According to scalar-relativistic MP2, the yttrium–tungsten neutral-atom pair in isolation (energy: CM frame, scattering: classical, potential: repulsive part, state: lowest found) (remark: not checked against measurements; less sure, as one determinant describes the pair poorly; far from CCSD(T), as second order isn't enough) has a momentum-transfer cross section (at 100 eV) of 4.83 Å², a momentum-transfer cross section (at 300 eV) of 3.22 Å² and a momentum-transfer cross section (at 1000 eV) of 1.86 Å². At the r2SCAN+rVV10 level, acetone adsorbed on Si(100)-(2×1), with one Cl on each dimer atom (associative (non-dissociative) adsorption at 0.85 nm⁻²) (remark: not checked against measurements; at best metastable, as a reacted form is lower in r2SCAN+rVV10) shows an adsorption energy (negative if bound) of -0.26 eV. At the CCSD(T)//ωB97X-D3(BJ) level, the loss of H⁻ on electron attachment to an isolated CF3CF=CHF molecule to leave neutral CF3CFCF (parent molecule: (Z)-1,2,3,3,3-pentafluoropropene) (remark: not checked against measurements) shows a thermochemical threshold energy at 0 K of 4.25 eV. At the transition-state theory on optB88-vdW//r2SCAN+rVV10 level, the reaction SiMe2(nBu)(NMe2) → SiMe2(nBu)* + NMe2* (SiMe2(nBu)(NMe2) = butyl(dimethylamino)dimethylsilane) on bare TiN(100) (1.16 nm² cell, gas at 10 Pa) (remark: r2SCAN+rVV10 missed its lab check on sticking probabilities; crowded by its periodic images; with estimated vibrations) shows a log10 of the rate constant of the reaction from the adsorbed state in s⁻¹ (250 °C) of 0.1. According to scalar-relativistic PBE0, an isolated pair of neutral Co and Sr atoms (lowest electronic state found, relative to the separate atoms) (remark: not checked against measurements) has an interaction energy (0.25 Å apart) of 10452.6 eV, an interaction energy (0.3 Å apart) of 6887.7 eV, an interaction energy (0.35 Å apart) of 4561.6 eV, an interaction energy (0.4 Å apart) of 3156.6 eV, an interaction energy (0.45 Å apart) of 2268.4 eV and an interaction energy (0.5 Å apart) of 1657.0 eV. According to r2SCAN, an O atom (bonded to 2 In and 2 Zn at 1.98 to 2.19 Å) in low-density a-InGaZnO4 model with ρ = 5.24 g·cm⁻³ (defect-free, melt-quenched sample 2) (remark: such values missed their lab check; a learned potential made the glass) has a quadrupole coupling C_Q of ¹⁷O of -2.09 MHz and a field-gradient asymmetry η of 0.50. At the r2SCAN level, cleavage on the (310) plane of Cu in Fm-3m (cut between atomic planes 0.56 Å apart) shows a traction (at a rigid opening of 0.15 Å) of 12.0 GPa, a traction (at a rigid opening of 0.3 Å) of 19.1 GPa, a traction (at a rigid opening of 0.45 Å) of 22.2 GPa, a traction (at a rigid opening of 0.6 Å) of 22.9 GPa, a traction (at a rigid opening of 0.8 Å) of 22.1 GPa and a traction (at a rigid opening of 1.05 Å) of 19.3 GPa. At the harmonic transition-state theory on r2SCAN+rVV10//rev-vdW-DF2 level, O loss from CH3C(O)2CHC(CH3)O* to give acac* + O* on Mo(110) (acac: acetylacetonate) (remark: the same calculation in rev-vdW-DF2 missed its lab check on barriers) shows a log10 of the forward rate constant in s⁻¹ (200 °C) of 12.5, a log10 of the forward rate constant in s⁻¹ (300 °C) of 12.6, a log10 of the forward rate constant in s⁻¹ (400 °C) of 12.7 and a log10 of the backward rate constant in s⁻¹ (300 °C, per site at unit coverages) of 0.4. According to RPBE, Si_Ta-V_Ta pair in Ta2Si in I4/mcm (remark: not checked against measurements) has a binding energy (positive if they attract) (Ta vacancy and Si on Ta's site) of 0.74 eV. At the r2SCAN+rVV10//rev-vdW-DF2 level, Ir2Al9 in P2_1/c shows an energy of formation of -0.53 eV/atom. At the HSE06 on r2SCAN geometries level, an O atom (bonded to 2 In and 1 Zn; to 1 In, 1 Ga and 2 Zn without the defect; 2.15 Å from the defect) at an O vacancy holding one H (charge +1; as H on metal; the missing O was bonded to 2 In, 1 Ga and 1 Zn; nearest metals In at 1.8 Å, Zn at 2.2 Å, Ga at 2.2 Å, In at 2.5 Å and Zn at 3.4 Å) in amorphous 1:3:6 indium-gallium-zinc oxide (remark: such values missed their lab check; a learned potential made the glass; includes a lasting rearrangement of the glass) shows a quadrupole coupling C_Q of ¹⁷O of 5.25 MHz. According to r2SCAN-D4//PBE0-D3(BJ), the gas-phase reaction HfCl(OiPr)3 → Hf(OiPr)3 + Cl (remark: not checked against measurements) has a bond dissociation enthalpy at 298 K of 521.1 kJ/mol. At the transition-state theory on rev-vdW-DF2//r2SCAN+rVV10 (no better than guessing on published processes) level, the initial uptake of tricarbonyl(trimethylenemethane)ruthenium after the inhibitor acetic acid (100 Pa; a full layer wherever it stays) on Ru(0001) (clean) vs. a-SiO2 (4.1 OH nm⁻²) (gas-phase precursor at a pressure of 10 Pa) (remark: this method missed its lab check on sticking probabilities; first steps on ideal surfaces, not a film's selectivity; one patch of a glass that a learned potential made; the limits are for a further step that takes 1 s or no time; the reference surface relaxed to a lower form; the slab has a lower form; this approach missed its lab check on selectivity; uptake on Ru(0001) is rough; uptake on SiO2 may be too high) shows a lower limit of log10 of the uptake rate on Ru(0001) over that on SiO2 (150 °C) of -9.2 and a upper limit of log10 of the uptake rate on Ru(0001) over that on SiO2 (150 °C) of -7.9. According to LDA, an α-In2Se3 homobilayer in the AcBbA BcCaB configuration with both tetrahedrally coordinated sides at the interface (stacking read from the bottom up, capitals denote anions, perpendicular displacement field D/ε0, positive from bottom to top, ions clamped) (remark: not checked against measurements) has an out-of-plane electronic polarizability per area over ε0 (slope of the potential step against the field) of 17.07 Å. At the HISS level, Sc on In's site in bixbyite In2O3 in Ia-3 (on the In site with 6 O neighbours at a mean 2.19 Å, net spin 1 μB at charge +1 and 0 μB at charge 0) (remark: such values missed their lab check) shows a vertical emission energy if radiative (electron capture at charge +1) of 1.48 eV. According to RPBE, Mo substituting for Si at the coincidence interface of tetragonal MoSi2(110) with Ti-terminated TiN(111) (Γ = 1/0.71 nm⁻² (antisite atoms), 4:9 surface-cell registry, azimuthal rotation 0.1°, TiN strained 0.9% and 0.6%) (remark: the same calculation in r2SCAN missed its lab check; an idealized interface, with no sites tried inside the TiN; the conductor would break within itself first) has a Rice-Wang change in the work of separation per antisite atom (negative if embrittling) (antisite atom on the TiN fracture surface) of 1.60 eV. At the r2SCAN+rVV10 level, paired La_Hf and V_O at the 180° DW on (110) in o-Hf0.5Zr0.5O2 (Pca2_1) (flipped tetragonal pattern, in-register polar layers, cation layers alternate along c, pair at (0, 0, 0) and (0.25, -0.25, 0.25) of nonpolar parent cell, total charge +1, O site CN 3, DW area 74 Å²/pair) (remark: not checked against measurements; the defect changes its form as the wall passes; a layer can be half reversed, so the wall's places are only nominal; uncorrected for its images' field, which can attract the wall) shows a binding energy to the wall (positive if they attract) of 1.061 eV. According to transition-state theory on ωB97M-V//r2SCAN+rVV10, the reaction O-[C4H12NSi]* + HfCp(OMe)3 → O-Hf(C5H5)(OMe)2* + [C4H12NSi]OMe (HfCp(OMe)3 = (cyclopentadienyl)trimethoxohafnium) at a full inhibitor layer of bis(dimethylamino)dimethylsilane (bound by SiMe2(NMe2)2 + H* → SiC4H12N* + C2H7N; 2.1 per nm²), less one molecule per cell, on amorphous SiO2 surface bearing 4.1 OH groups per nm² (1.45 nm² surface unit cell, gas-phase pressure of 10 Pa) (remark: not checked against measurements; from a constrained structure, not a true saddle; one patch of a glass that a learned potential made; the reference layer relaxed to a lower form; the slab has a lower form; with estimated vibrations) has a log10 of the net rate per site in s⁻¹, ignoring competing reactions (150 °C) of -10.7, a log10 of the net rate per site in s⁻¹, ignoring competing reactions (250 °C) of -9.7 and a log10 of the net rate per site in s⁻¹, ignoring competing reactions (350 °C) of -9.0. According to RPBE//rev-vdW-DF2, the reaction cyclo[CH2CH2CH2CHCH2CH2CHCH]* → cod* + H* on Ir(111) (cod: 1,5-cyclooctadiene) has an activation barrier from the adsorbed reactant of 0.79 eV. At the r2SCAN+rVV10//rev-vdW-DF2 level, Ti6O in P-31c (remark: not checked against measurements) shows a harmonic free energy of formation at 200 °C (from solid Ti and O2 gas at 1 bar) of -0.838 eV/atom, a harmonic free energy of formation at 300 °C (from solid Ti and O2 gas at 1 bar) of -0.821 eV/atom and a harmonic free energy of formation at 400 °C (from solid Ti and O2 gas at 1 bar) of -0.805 eV/atom. At the LAK on r2SCAN geometries level, an O atom (bonded to 2 In, 1 Ga and 1 Zn; 3.04 Å from the defect) at interstitial H (charge -1; as a hydroxyl; nearest metals Zn at 2.4 Å, In at 2.5 Å, Zn at 2.7 Å, Zn at 2.7 Å and In at 2.9 Å) in amorphous In-Ga-Zn oxide (In:Ga:Zn = 2:1:2) (remark: such values missed their lab check; a learned potential made the glass; metals trap two of the electrons, and in HSE06 such forms are almost never as stable as charge +1; includes a lasting rearrangement of the glass) shows a quadrupole coupling C_Q of ¹⁷O of -1.80 MHz. At the r2SCAN level, 3C-SiC:Al (F-43m, [Al] = 1.5×10²¹ cm⁻³, 3.12% of C sites) (neutral dopants on a regular lattice, r2SCAN cell of the dopant-free crystal, SOC off) (remark: not checked against measurements) shows a band velocity relative to the undoped band's (corrected for the array's band folding, valence band, at the level that one hole per dopant would reach) of 0.93, a spectral weight kept by the unfolded band (valence band, at the level that one hole per dopant would reach) of 66 %, a share of the band on Al (valence band, at the level that one hole per dopant would reach) of 0.7 % and a share of the band on the replaced atom before doping (valence band, at the level that one hole per dopant would reach) of 2.3 %. At the PBEsol level, wurtzite GaN co-doped with Ca (16.7% of cation sites) and Hf (16.7% of cation sites) ((0001) film, equibiaxial strain +2%, one SQS realization, cell contents Ga32Ca8Hf8N48) (remark: not checked against measurements) shows an electromechanical coupling kt² of 13.2 %. According to r2SCAN+rVV10, Mg:ZrO2 in the antipolar Pbca phase, 3.12 cation% Mg, with compensating V_O on 1.56% of O sites (coherent with the (001) plane of the polar phase at 0% biaxial strain, in its own most stable orientation, one SQS supercell (Zr31MgO63)) (remark: not checked against measurements) has a shortest edge of the pseudocubic cell of 5.039 Å, a middle edge of the pseudocubic cell of 5.059 Å and a longest edge of the pseudocubic cell of 5.261 Å.